PBE+D3 predicts that the (10-10) surface of Ga3PAs2 in P63mc (6.8 Å film) has a conduction band minimum below the vacuum level of 3.74 eV.